DFT results

[r²SCAN] ruthenium monosilicide (P6_3/mmc): density of states within about 0.2 eV of the Fermi level = 0.486 states/eV per atom, energy relative to the P4/nmm structure = 77.50 meV/atom
[WC] TiC (P63/mmc): density of states within about 0.2 eV of the Fermi level = 0.259 states/eV per atom, mean Fermi velocity = 4.300 10⁵ m/s, energy relative to the rocksalt structure = 459.1 meV/atom
[PBEsol] La2Au6In intermetallic (Fm-3m) (remark: doubtful): density of states within about 0.2 eV of the Fermi level = 0.559 states/eV per atom
[PBEsol] Ag2Au intermetallic (P-3m1): density of states within about 0.2 eV of the Fermi level = 0.267 states/eV per atom, mean Fermi velocity = 12.99 10⁵ m/s, shear modulus (Hill average) = 32.91 GPa, Young's modulus (Hill average) = 91.42 GPa, elastic constant C11 = 188.1 GPa, elastic constant C12 = 116.2 GPa
[PBEsol] C15 NbCr2 (Fd-3m), +2% uniaxial strain along [110], other dimensions held: density of states within about 0.2 eV of the Fermi level = 1.179 states/eV per atom, energy relative to the unstrained cell = 4.822 meV/atom, uniaxial stress, positive in tension = 6.486 GPa
[rev-vdW-DF2] ScGe2InTe5 (P3m1): density of states within about 0.2 eV of the Fermi level = 0.174 states/eV per atom
[PBEsol] TiAl3-type InPd3, -3% biaxial strain parallel to (001), zero out-of-plane strain: density of states within about 0.2 eV of the Fermi level = 0.469 states/eV per atom, mean Fermi velocity = 5.742 10⁵ m/s, energy relative to the unstrained cell = 36.38 meV/atom, mean in-plane stress, positive in tension = -12.96 GPa
[r²SCAN] Co5Ni4 intermetallic (I4/mmm): density of states within about 0.2 eV of the Fermi level = 0.916 states/eV per atom, spin polarisation near the Fermi level = -70.67 %, largest spin moment on one atom = 1.886 μB
[LDA] Sr2Cu3O5 (strontium copper oxide) (Cmmm): density of states within about 0.2 eV of the Fermi level = 0.319 states/eV per atom
[LDA] Sc5Ni intermetallic (C2/m): density of states within about 0.2 eV of the Fermi level = 1.443 states/eV per atom
[PBEsol] Fe7Pt (Cmmm): density of states within about 0.2 eV of the Fermi level = 0.947 states/eV per atom, spin polarisation near the Fermi level = 13.22 %, largest spin moment on one atom = 2.578 μB
[MS0] Fe3Ni intermetallic (P4/mmm): density of states within about 0.2 eV of the Fermi level = 0.699 states/eV per atom, spin polarisation near the Fermi level = -53.15 %, largest spin moment on one atom = 2.882 μB, energy relative to the R-3m structure = -3.32 meV/atom
[PBEsol] V2CrFe intermetallic (Fm-3m): density of states within about 0.2 eV of the Fermi level = 0.506 states/eV per atom, mean Fermi velocity = 2.805 10⁵ m/s
[LDA] FeRu3 intermetallic (Pmm2): density of states within about 0.2 eV of the Fermi level = 0.946 states/eV per atom, mean Fermi velocity = 4.223 10⁵ m/s
[r²SCAN] Ti2Ag (I4/mmm), -1.5% uniaxial strain along [001]: density of states within about 0.2 eV of the Fermi level = 0.525 states/eV per atom, mean Fermi velocity = 3.950 10⁵ m/s, energy relative to the unstrained cell = 0.399 meV/atom, uniaxial stress, positive in tension = -0.841 GPa
[PBEsol] SmSeF (P4/nmm): density of states within about 0.2 eV of the Fermi level = 3.177 states/eV per atom, spin polarisation near the Fermi level = 94.15 %, largest spin moment on one atom = 5.187 μB
[PBEsol] PdPt2NiGe2 (palladium platinum nickel germanide) (P3m1), +3% [1-100] uniaxial strain: density of states within about 0.2 eV of the Fermi level = 0.419 states/eV per atom, energy relative to the unstrained cell = 5.320 meV/atom, uniaxial stress, positive in tension = 3.782 GPa
[MVS] gold, under biaxial strain of +1.5% in the (111) plane: density of states within about 0.2 eV of the Fermi level = 0.258 states/eV per atom, mean Fermi velocity = 14.83 10⁵ m/s
[HSE06] LaAg3Al2 (P6/mmm): density of states within about 0.2 eV of the Fermi level = 0.473 states/eV per atom
[r²SCAN] Rh2Mn2Ba2As3P (C2), at a pressure of 3 GPa: density of states within about 0.2 eV of the Fermi level = 0.532 states/eV per atom
[vdW-DF2] CdSn2S3 (cadmium tin sulfide) (I4/mmm): density of states within about 0.2 eV of the Fermi level = 0.054 states/eV per atom
[WC] HfMn2Cu (P4/mmm): density of states within about 0.2 eV of the Fermi level = 1.083 states/eV per atom, mean Fermi velocity = 2.389 10⁵ m/s, spin polarisation near the Fermi level = -52.93 %, largest spin moment on one atom = 2.344 μB
[PBEsol] In4NPAs2 (P3m1), at a pressure of 2 GPa: density of states within about 0.2 eV of the Fermi level = 0.106 states/eV per atom
[PBEsol] Ge7C (Pm): density of states within about 0.2 eV of the Fermi level = 0.130 states/eV per atom